DFT results

[DFT (r2SCAN)] GeSi₁₅ in R3, no. 146, Al on the Si site (site 5 of 7), 1 in 30 (remark: doubtful): DOS within ~0.4 eV of EF = 0.136 states/eV per atom